Simulation summary

We ran r2SCAN on Ba3InO4F (I4/mcm, tetragonal) (remark: doubtful) and found that its m_h* (harmonic average over directions) is 2.423 mₑ.
When Fe3Co3Ni4 (P3m1) is calculated with MACE-MPA-0 (machine-learned potential), the G_VRH is 69.86 GPa, the aggregate Young's modulus Y (VRH) is 185.2 GPa, the elastic stiffness constant C11 is 277.1 GPa, the elastic stiffness constant C12 is 147.1 GPa, the elastic stiffness constant C13 is 98.07 GPa and the elastic stiffness constant C33 is 354.8 GPa.
We ran PET-OMat-S (machine-learned potential) on Rh3Ni3Ag2Al8 intermetallic (P4/mmm, tetragonal) and found that its ΔH_f is -0.60 eV/atom.
We ran SevenNet-l3i5 (machine-learned potential) on delafossite silver aluminium oxide (R-3m, rhombohedral) (ε_[11-20] = -0.75%, uniaxial) and found that its strain energy E_s is 0.494 meV per atom and its uniaxial normal stress (compression negative) is -1.865 GPa.
When Ru2Pt7 intermetallic (P-31m, trigonal) is calculated with PBEsol+DMFT, the max. long-lived d moment (PM state) is 0.327 Bohr magnetons, the largest unscreened (instantaneous) d-shell local moment is 1.635 Bohr magnetons and the m*/m_band is 1.104.
When Hf4AgIn3 intermetallic (I4/mmm, tetragonal) ((100) in-plane biaxial strain of +1%) is calculated with r2SCAN, the volume per atom is 20.9 Å³ per atom.
When C26H8F4N4S2 (P21/c, monoclinic) (at p = 1 GPa) is calculated with LDA (remark: doubtful: the gap is so narrow that the bands may be inverted), the m_h* (harmonic average over directions) is 3.792 mₑ.
We ran r2SCAN on LaAu6Si2 (lanthanum gold silicide) (P4/mmm, tetragonal) and found that its unit-cell parameter a is 4.443 Å, its c-axis length is 8.546 Å, its density is 13.55 g/cm³, its mean nearest-neighbour distance is 2.662 Å, its minimum first-shell coordination distance d_min of La is 3.256 Å and its largest La–ligand distance in the first coordination shell is 3.363 Å.
When SbBSe (R-3m) is calculated with RPA@r²SCAN, the ΔH_f is 0.47 eV/atom.
We ran PBEsol on Nb3TiB2Sn2 (P3m1) and found that its B_0 is 154 GPa.
When Ir2BiAsS2 (P21, monoclinic) is calculated with vdW-DF-C09 (remark: doubtful: it includes the strain energy of another functional's geometry), the ΔH_f is -0.42 eV/atom.
We ran MACE-MPA-0 (machine-learned potential) on La4CuO7 (lanthanum copper oxide) (C2/m, monoclinic) and found that its lowest optical phonon frequency at Γ (imaginary shown as negative) is 76.78 cm⁻¹.